Computed values

When SnRu2Se4 (P21/c, No. 14) is calculated with r²SCAN+rVV10, the heat of formation is -0.44 eV per atom.

We ran r²SCAN on Hf2NbO6 (P21/c) and found that its heat of formation is -3.45 eV per atom.

We ran r²SCAN+U+rVV10 on CuCrF7 (C2/m, No. 12) and found that its heat of formation is -2.16 eV per atom.

When Y2PtO5 (C2/m, No. 12) is calculated with r²SCAN, the heat of formation is -2.71 eV per atom.